Task: estimate the HSEsol result for KCu3S2 (space group P-3m1).
Answer: formation energy -0.6 eV per atom

Q: What does r2SCAN+U give for La<sub>2</sub>NiMnO<sub>6</sub> (space group Fm-3m, #225)?
A: The formation energy is -2.8 eV per atom.

Task: estimate the HSEsol result for Cs<sub>2</sub>AgAuCl<sub>6</sub> (space group I4/mmm, #139).
Answer: formation energy -1.2 eV per atom

Task: estimate the r2SCAN result for KSi<sub>2</sub>BO<sub>6</sub> (space group P1, #1).
Answer: formation energy -2.8 eV per atom

Task: estimate the PBE result for monoclinic KOH (space group P2<sub>1</sub>, #4).
Answer: formation energy -1.3 eV per atom
As measured, KOH (P21/m) has a formation enthalpy of -424.7 kJ/mol, or -1.467 eV/atom (298 K).

Task: estimate the r2SCAN+U result for K<sub>2</sub>Ti<sub>3</sub>F<sub>10</sub> (space group I4/mmm, #139).
Answer: formation energy -3.4 eV per atom

Task: estimate the r2SCAN result for Zr<sub>2</sub>Nb<sub>2</sub>MoB<sub>4</sub> (space group Immm, #71) (nonmagnetic calculation).
Answer: formation energy -0.7 eV per atom

Task: estimate the r2SCAN result for K<sub>2</sub>C<sub>2</sub>O<sub>5</sub> (space group P2<sub>1</sub>, #4).
Answer: formation energy -1.8 eV per atom